r²SCAN+rVV10 run on tetragonal intermetallic Mo2Tc (102) (I4/mmm, #139) finished: surface formation energy = 3.4 J/m²
HSE06, on the structure from r²SCAN, of the electrons alone, at long wavelengths run on gadolinium aluminum garnet (Gd3Al5O12) finished: Δn = 0.000, refractive index n = 1.842